Computed values

Formula  Symmetry  Functional  Theoretical Eg [eV]
ordered Zr₀.₂₅Ti₀.₇₅O₂  Immm  TPSS  2.01